We ran DFT (PBE) on CaCdO2 (P4/mmm) (+3.6% (001) biaxial strain, out-of-plane dimension fixed) and found that its energy relative to the unstrained structure is 25.39 meV/atom and its direction-averaged in-plane stress σip (positive for tension) is 7.473 GPa.
When HfSnO4 (Cmmm) (+1% biaxial strain in the (001) plane, other dimensions held) is calculated with DFT (PBEsol), the energy relative to the unstrained structure is 3.055 meV/atom and the direction-averaged in-plane stress σip (positive for tension) is 4.184 GPa.